We ran HSE06 on MgIn₂Cl₄ (space group #12) (remark: doubtful: it includes the strain energy of another functional's geometry) and found that its enthalpy of formation is -1.3 eV per atom.
When Cd₃Zn₂Se₂S₂Te (space group #44) is calculated with r2SCAN, the m_h* (harmonic average over directions) is 0.551 mₑ, the ω_max(Γ) of the simulation cell is 310.7 cm-1 and the ΔH_mix relative to Cd₃Zn₂Se₄Te (Imm2) and Cd₃Zn₂S₄Te (Imm2) is -1.705 meV per atom.
We ran WC on Sr₄Te₂BrCl₃ (space group #8) (remark: doubtful: it includes the strain energy of another functional's geometry) and found that its enthalpy of formation is -2.2 eV per atom.
We ran HSE06 on Ti6AgSn (space group P-6m2) and found that its theoretical electronic band gap is 0.0 eV.